Calculated properties

When an As dangling bond (backed by one Al, one Ga and one In) with added S near the interface of Al2O3 on As-terminated In0.5Ga0.5As(001) (0.8 Å into In0.5Ga0.5As from its As-terminated (001) underside, which forms interface 2 with Al2O3) is calculated with HISS (remark: one site in one model; the carrier is trapped on other atoms nearby; the site was built around H, so may be tight; a lower structure may be missing; the passivant also bonds to other atoms; not checked against measurements), the energy gain on capture of a free S atom (positive if bound) without change of the charge state 0 is 3.55 eV.

We ran r²SCAN on a Si dangling bond (backed by three O) with added S near the interface of SiO2 on Si0.75Ge0.25(001) strained to Si (3.6 Å from interface 2 on the amorphous SiO2 side) (remark: one site in one model; a lower electronic state wasn't relaxed; the site was built around H, so may be tight; a lower structure may be missing; not checked against measurements) and found that its energy gain on capture of a free S atom (positive if bound) without change of the charge state -1 is 5.41 eV.